First-principles data

compound	space group	method	result
InZnZr2	Pmmm, no. 47	r²SCAN	volume 20.2 Å³/atom
Ga2Al3As3Sb2	Imm2	GGA-PBEsol	formation energy -0.24 eV/atom